Calculations on Pb5 S2 Se2 Te1 [I-4m2] with DFT-PBEsol (remark: doubtful: the cell's symmetry or starting geometry may have kept it from a lower structure) yield a calculated minimum direct energy gap of 0.471 eV.

With DFT-PBEsol, we obtain for AuAgCd2 [Fm-3m] a softest optical mode frequency at q = 0 (negative if unstable) of 85.48 cm^-1.

Calculations on O5 Ta1 V1 [P21/m] (uniaxial [100] strain of -0.5%) with PET-OMat-S (machine-learned potential) yield an E(ε) − E(0) of 0.148 meV/atom and a uniaxial normal stress (compression negative) of -0.766 GPa.

Calculations on Cd2 Mn1 S3 [Imm2] (uniaxial [010] strain of +1.5%) with DFT-PBEsol yield a calculated band gap of 0.37 eV.

With DFT (LDA), we obtain for S3 W1 [P4/nmm] (remark: without LO-TO splitting) an ω_max(Γ) of 549 cm^-1.

Calculations on Co1 Cu2 Ni1 [Imm2] (uniaxial [001] strain of +1.5%) with DFT-PBE yield a total magnetic moment per atom of 0.49 Bohr magnetons per atom.

With SevenNet-0 (machine-learned potential), we obtain for Hf2 O6 Zr1 [I4/mmm] a volume per atom of 11.0 Å³ per atom.

Calculations on LaYAl2O6 [I-42m] (at 1.5 GPa) with LDA (VWN) yield a calculated minimum direct energy gap of 3.569 eV.

Calculations on Pb3 Te7 Zr2 [I4/mmm] with DFT-PBE yield an electronic density of states near the Fermi level (within about 0.4 eV) of 0.401 states/eV per atom.

With DFT-PBE, we obtain for Al1 C2 Cr4 Ga1 [P-6m2] ((0001) in-plane biaxial strain of +0.5%) a volume per atom of 11.2 Å³ per atom.

Calculations on Hf1 N2 Ru1 [P4/mmm] with PET-OMat-S (machine-learned potential) yield a ΔH_f of -0.67 eV/atom.

With PBE+D3(BJ), we obtain for wurtzite AlN [P63mc] (-4.5% uniaxial strain along [11-20]) (remark: doubtful: it includes the strain energy of another functional's geometry) an E(ε) − E(0) of 17.57 meV/atom.